First-principles data

## TaNbO5 (Pmn21), +3% biaxial strain in the (001) plane
r2SCAN results
calculated lowest direct bandgap: 3.286 eV